Computed values

HfZrCTe (space group P-6m2) by PBEsol → lowest zone-center optical phonon frequency (negative if imaginary) 76.21 1/cm, phonon-limited in-plane resistivity ρab at 300 K 13.00 micro-ohm cm, phonon contribution to the c-axis resistivity at 300 K 18.23 micro-ohm cm, e-ph coupling constant 0.159, mean free path le of conduction electrons at 300 K 19.36 nm
cubic TiRu₄Pt (space group F-43m), fixed TiCo₄Pt cell by PBEsol → lowest zone-center optical phonon frequency (negative if imaginary) -147.9 1/cm
trigonal Cd₄Hg₂SSe₅ (space group P3m1) by r2SCAN → lowest zone-center optical phonon frequency (negative if imaginary) 17.37 1/cm
SrLi2GeS2Se2 (space group C2), +1% biaxial strain in the (001) plane by r2SCAN → lowest zone-center optical phonon frequency (negative if imaginary) 85.98 1/cm, ⟨ε∞⟩ 4.878, n∞ (orientational average) 2.209
monoclinic Al₂PSb (space group C2/m), fixed Ga₂PSb cell by r2SCAN → lowest zone-center optical phonon frequency (negative if imaginary) 99.28 1/cm
tetragonal W₂Au₃Zn (space group P4/mmm) by PET-OMat-S (machine-learned potential) → lowest zone-center optical phonon frequency (negative if imaginary) 45.11 1/cm
monoclinic K₄H₂ClBr (space group P2/m), +3% equibiaxial strain in (001) by PBEsol → lowest zone-center optical phonon frequency (negative if imaginary) 50.28 1/cm
triclinic HfZrTiTeSe₅ (space group P1), fixed HfZrTiTeS₅ cell by rVV10 → lowest zone-center optical phonon frequency (negative if imaginary) 66.51 1/cm